DFT results

formula  symmetry  system  theory  remark  result
gaseous Nb(NtBu)(OH)3  -  name: (tert-butylimido)trihydroxoniobium  ωB97M-V//ωB97X-D3(BJ)  -  proportion of Nb 4d character in the extra electron's orbital in the optimised anion structure 68 %; proportion of Nb 5s character in the extra electron's orbital in the optimised anion structure 12 %; proportion of O 2p character in the extra electron's orbital in the optimised anion structure 7 %; share of the attached electron's orbital in the relaxed anion not accounted for by the isolated atoms' occupied shells 6 %; excess-electron orbital RMS radius (optimised anion) 1.6 Å
clean Mo(110)  -  reaction Mo(cht)(CO)3 → Mo(cht)(CO)3* (between the inhibitors; Mo(cht)(CO)3 = tricarbonyl(cycloheptatriene)molybdenum) at a full inhibitor layer of ethanol (bound by EtOH → C2H5O* + ½ H2; 5.9 per nm²), 1.54 nm² supercell  optB88-vdW//r2SCAN+rVV10  not checked against measurements; the inhibitors move aside, over an unknown barrier; the top may be a constrained point on the way into the layer  ETS − E(separated reactants) 1.32 eV; surface reaction barrier starting from the adsorbed state 2.07 eV
titanium nitride  -  Cu atom occupying a Ti lattice site complexed with a Ti vacancy defect, in the lowest-energy configuration along its migration path  RPBE  a rival form or path lies close; not checked against measurements  relaxation volume -2.4 Å^3
hydroxylated wurtzite ZnO(0001), OH_br density = 5.6 nm⁻² (br = bridging)  -  reaction O-H* + Sn(iPr)(NMe2)3 → O-Sn(iPr)(NMe2)2* + HNMe2 (first ligand exchange), 1.08 nm² surface cell  RPBE//r2SCAN+rVV10  r2SCAN+rVV10 missed its lab check on barriers; the polar slab has an unscreened field  barrier height referenced to the adsorbed state -0.03 eV; saddle-point energy relative to the separated reactants 0.62 eV; Eb,rev referenced to the adsorbed products 0.46 eV; overall reaction barrier, maximum energy rise from any state to a subsequent state, including product desorption 0.65 eV
Pca21-phase ZrO2 with scandium on 6.25% of its cation sites, 1.56% of its O sites vacant to compensate and a further 1.56% vacant without compensation  -  fully relaxed (zero stress), one Zr30Sc2O62 SQS realization, single ferroelectric domain, Voigt axes 1 ∥ long lattice vector and 3 ∥ P counted from fluorite  r2SCAN+rVV10  not checked against measurements  piezoelectric constant e33 -1.60 C/m²; piezoelectric constant e31 -1.22 C/m²; piezoelectric constant e32 -1.62 C/m²; piezoelectric constant e15 -0.16 C/m²; piezoelectric constant e24 0.75 C/m²
a-Al2O3 on SnO(001)  -  mean line of the regular Sn atoms inside the SnO in a stack  r2SCAN ΔSCF on HSE06+D3(BJ) geometries  one small model of the interface  Sn 3d5/2 binding energy relative to the SnO VBM, calibrated to one measured peak 486.45 eV
third intermediate in the aqueous cleavage of the Si-O bond of SiF3-OSiH3 (a cluster model of SiO2) by HF with H3PO4  -  3 further explicit waters, etchant at 1 mol/L, its parts already together, associative path; at this point: adduct  B3LYP-D4/C-PCM  -  Si(central)–O(leaving) bond length 1.879 Å
clean Cu(111)  -  ordered monolayer of the carboxylic acid C12H25NO2 (R-COOH → RCOO* + ½ H2, R = 11-aminoundecyl), 5.21 molecules/nm², 2 per cell  rev-vdW-DF2  -  count of tail torsion angles in the gauche state 0 per cell; avg. no. of bonds to substrate 2 per molecule; avg. bond length, adsorbate O to substrate Cu 2.00 Å
an isolated pair of neutral Zn and Rh atoms  -  lowest electronic state found, relative to the separate atoms  scalar-relativistic LDA  not checked against measurements  pair interaction energy at an interatomic distance of 0.7 Å 595.6 eV; pair interaction energy at an interatomic distance of 0.8 Å 352.2 eV; pair interaction energy at an interatomic distance of 0.9 Å 216.7 eV; pair interaction energy at an interatomic distance of 1 Å 135.1 eV; pair interaction energy at an interatomic distance of 1.1 Å 84.37 eV; pair interaction energy at an interatomic distance of 1.2 Å 52.60 eV
Al at the Σ3 (111)[1-10] symmetric tilt grain boundary in fcc Rh  -  most stable site, one solute atom per 0.75 nm²  r2SCAN meta-GGA  -  nearest Rh neighbor distance of the Al solute 2.67 Å; Bader charge of solute Al 2.13 e; V_Vor(Al solute) 13.5 Å^3
isolated neutral N–Cd atom pair  -  most stable electronic state found, E = 0 for the dissociated atoms  scalar-relativistic Hartree-Fock  not checked against measurements  pair interaction energy at an interatomic distance of 0.15 Å 11006.2 eV; pair interaction energy at an interatomic distance of 0.2 Å 6436.2 eV; pair interaction energy at an interatomic distance of 0.25 Å 4011.8 eV; pair interaction energy at an interatomic distance of 0.3 Å 2622.7 eV; pair interaction energy at an interatomic distance of 0.35 Å 1798.0 eV; pair interaction energy at an interatomic distance of 0.4 Å 1286.2 eV
bare Pt(111)  -  reaction SiMe2(NMe2)2 → SiMe2(NMe2)* + NMe2* (SiMe2(NMe2)2 = bis(dimethylamino)dimethylsilane), 1.07 nm² cell  rev-vdW-DF2//r2SCAN+rVV10  not checked against measurements; its electronic state is in doubt  ΔEr for forming the adsorbed products from the non-interacting reactants, with the surface annealed -2.06 eV
iridium  Fm-3m  Bi on Ir's site at the top of the slip by 1/6[11-2] on (111)  RPBE on r2SCAN geometries  not checked against measurements  segregation energy at the site closest to the fault plane (negative = bound) -0.525 eV
Zn/Hf co-substituted wurtzite AlN with cation-site fractions of 16.7% Zn and 16.7% Hf  -  (0001) growth plane, -3% biaxial strain, disorder represented by a single quasi-random Al32Zn8Hf8N48 supercell  r2SCAN meta-GGA  the same calculation in r2SCAN+rVV10 missed its lab check  electromechanical coupling factor kt² 4.7 %
aqueous Ge(SiH3)(OH)2-SiH3 + HF2⁻ reaction (Ge–Si cleavage, SiGe cluster model)  -  associative attack at 1 molar etchant, with 3 more water molecules included explicitly  DLPNO-CCSD(T)/CBS//B3LYP-D4 plus ωB97M-V/SMD solvation  this method missed its lab check  Gibbs energy ΔG of the post-reactive complex relative to the reactants at infinite separation (25 °C) -12.6 kJ mol⁻¹
dissociation of adsorbed Si3H8 into adsorbed SiH3SiHSiH3 and an adsorbed H atom on Si-terminated IrSi(011) (axes b < a < c)  -  -  harmonic transition-state theory on optB88-vdW//rev-vdW-DF2  the same calculation in rev-vdW-DF2 missed its lab check on barriers; it probably has a faster way to split; no saddle was found on the path  log10 of the reactive sticking coefficient at 300 °C 0.0
wurtzite GaN with Lu on 16.7% of the cation sites  -  (0001) film at -2% biaxial strain, one quasi-random Ga40Lu8N48 cell  DFT (PBEsol)  not checked against measurements  ε11^S (static, ⊥ c) 10.24; κ33 (static, fixed strain) 11.73
amorphous In-Zn-O (In:Zn = 5:1) containing one interstitial O2 molecule  -  -  HSE06 (relaxed in HSE06)  a learned potential made the glass; not checked against measurements, and a related check on crystals missed  standard deviation over sites beside voids of the effective correlation energy U 0.39 eV
α-quartz SiO2  P3221  B on Si's site next to interstitial K, charge 0, C1 symmetry, local vibrational mode: the highest of 2, in a phonon gap  r2SCAN meta-GGA  its lab check passed, but had no case like this; the structure may be metastable in r2SCAN  ¹¹B→¹⁰B isotope shift of the harmonic frequency for the defect's B atom 11.1 cm^-1
rutile TiO2 supercell (8 formula units) containing 1 oxygen vacancy and 2 Ga substituting for Ti  -  most stable configuration found, (110)-oriented film, 0% in-plane biaxial strain, P1 symmetry  DFT (PBEsol)  not checked against measurements; for one orientation of the dopants  softest optical mode frequency at Γ (23 atoms per cell, LO-TO splitting not included) 62 cm^-1; frequency of the highest zone-center optical mode (23 atoms per cell, no LO/TO splitting) 834 cm^-1
amorphous Si3N4 with surface densities of 4.3 NH2 and 4.3 NH per nm²  -  reaction [C2H3O2]* + MoOF4 → F* + [C2H3O2]MoOF3 at a full inhibitor layer of acetic acid (bound by AcOH + NH2* → C2H3O2* + NH3; 4.3 per nm²), 1.16 nm² supercell  rev-vdW-DF2//r2SCAN+rVV10  not checked against measurements; its edge-sharing tetrahedra may be unusually reactive; its electronic state is in doubt; one patch of a glass that a learned potential made; the by-product is still bonded; the slab has a lower form  E_rxn (isolated reactants to intermediate, byproduct retained) 0.60 eV
reaction Ni(acac)* → Ni* + acac* on Al/Ni-terminated NiAl(110) precovered with 6.4 O per nm²  -  0.94 nm² cell, acac: acetylacetonate  rev-vdW-DF2  the saddle has no imaginary mode on a rigid slab; the search may have missed a lower arrangement of the layer  d(Ni–O) at the transition state for the bond being cleaved 2.49 Å; total net Bader charge of the adsorbed species in the TS geometry -1.60 e; ZPE(TS) − ZPE(reactant state) -0.04 eV
isolated neutral Al–Fe atom pair  -  CM-frame energies, classical scattering off the repulsive wall of the lowest electronic state found  scalar-relativistic LDA  not checked against measurements  σm at 100 eV 2.82 Å²; σm at 300 eV 1.68 Å²; σm at 1000 eV 0.793 Å²; σm at 3000 eV 0.363 Å²
a-InGaZnO4 obtained at a quenching rate of 3 K ps⁻¹  -  Zn atom (bonded to 4 O; 3.21 Å from the defect) at interstitial H (charge -1; as H on metal; nearest metals Zn at 1.7 Å, In at 2.0 Å, Ga at 2.4 Å, Zn at 3.0 Å and Ga at 3.1 Å)  r2SCAN meta-GGA  such values missed their lab check; a learned potential made the glass; usually not the lowest form at this charge  C_Q (e²qQ/h) of ⁶⁷Zn 12.4 MHz; quadrupolar asymmetry parameter ηQ 0.59
substitutional Sb on the Ni site 0.7 Å below the Ni-terminated δ-Ni2Si(100) surface  -  antimony atom shifts off its nominal site on relaxing, crystal axes b < a < c  rev-vdW-DF2  -  Sb height above the topmost atoms of the clean surface 0.78 Å; off-site displacement of Sb 1.94 Å; distance between Sb and the closest Si atom 2.62 Å; distance between Sb and the closest Ni atom 2.71 Å; Bader charge on Sb 0.13 e; maximum host-atom displacement 0.62 Å
[Ru(NH2OH)(H2O)5]³⁺ + NH2OH ⇌ [Ru(NH2OH)2(H2O)4]³⁺ + H2O in water  -  ligand, in any protonation state: hydroxylamine  ωB97M-V/SMD//B3LYP-D4 with 12 explicit outer waters  this method missed its lab check; the method's mean absolute error on like measurements is 1.8 log units  log K for binding at 25 °C 7.0; standard molar Gibbs energy of reaction at 25 °C -40.0 kJ mol⁻¹
gas-phase reaction Hacac → CH3CCC(CH3)O + H2O  -  Hacac: acetylacetone (enol)  rev-vdW-DF2//PBE0-D3(BJ)  the same calculation in ωB97M-V missed its lab check on main-group barriers  activation enthalpy at 298 K (one step) 354.1 kJ mol⁻¹
dissociation of adsorbed SiH2Cl2 into adsorbed SiH2Cl and Cl on the I-covered, Si-terminated NbSi2(10-12) surface (5.2 I nm⁻²)  -  surface cell area 1.53 nm²  RPBE//rev-vdW-DF2  the surface itself rearranges  reverse barrier height, Eb,rev, from products at infinite separation on the surface 1.92 eV; apparent activation energy relative to the gas-phase reactant 1.80 eV
wurtzite-type GaN with indium substituted on 33.3% of the cation sites  -  (0001) growth plane, -1% biaxial strain, disorder represented by a single quasi-random Ga32In16N48 supercell  r2SCAN+rVV10  this method missed its lab check  εxx^∞ (x ⊥ c) 6.05; high-frequency dielectric constant parallel to the c axis 6.33
clean Ru(0001)  -  reaction Ru(EtCp)2 → C14H17Ru* + H* (by C-H scission; Ru(EtCp)2 = bis(ethylcyclopentadienyl)ruthenium) at a full inhibitor layer of iodoethane (bound by EtI → C2H4* + I* + ½ H2; 2.5 per nm²), less one molecule per cell,, surface cell area 1.57 nm², p = 10 Pa  transition-state theory on r2SCAN+rVV10  not checked against measurements; with estimated vibrations  Arrhenius activation energy referenced to the adsorbed state at 250 °C 0.22 eV; log10 A (s⁻¹), reaction from the adsorbed state, 250 °C 13.1; common logarithm of the forward reaction rate coefficient (per second, from the adsorbed state) at 250 °C 11.0; decadic logarithm of the reverse reaction rate constant, k in s⁻¹, at 250 °C 5.8; log10 γ (γ = reaction probability per collision) at 250 °C 0.0
silicon  -  Nb interstitial, charge 0, spin 1/2, about C3v symmetry, nucleus: Nb with 10 Si at 2.45 to 2.81 Å, part of the defect and with the most spin  r2SCAN on HSE06 geometries  not checked against measurements; sensitive to the k-mesh  ⁹³Nb quadrupole coupling constant e²Qq/h -16.4 MHz
orthorhombic Pt3Si  -  geometry optimized at the r²SCAN level, axis convention c < a < b  r2SCAN+SOC  -  average Fermi velocity 3.99 ×10⁵ m/s